{"compound": "sapphire (Al2O3)", "system": "Ge–vacancy complex (Ge_Al–V_O), μ_tot(q = +2) = 1 μB, μ_tot(q = +1) = 0 μB", "method": "HISS", "remark": "one charge is never the lowest (negative U); such values missed their lab check", "vertical emission energy if radiative (electron capture at charge +2) [eV]": 4.56, "vertical photoionization energy (electron release from charge +1) [eV]": 8.61, "vertical emission energy if radiative (hole capture at charge +1) [eV]": 0.84, "vertical photoionization energy (hole release from charge +2) [eV]": 4.88}
{"compound": "ZnSnO3 (amorphous)", "system": "reaction Sn-O + NH3 → Sn-NH2 + H-O of one molecule with one Sn-O bond, at one 1.96 Å bond between the attacked Sn (bonded to 5 O) and the leaving O (bonded to 1 Sn and 2 Zn, at 110° and 112° to the bond), selected for its low transition state", "method": "PBE0-D3(BJ) on r2SCAN+rVV10 geometries", "remark": "a learned potential made the glass", "calculated gap of the cell at Γ (before the molecule comes) [eV]": 3.13, "calculated gap of the cell at Γ (with the molecule beside it, before it reacts) [eV]": 3.20}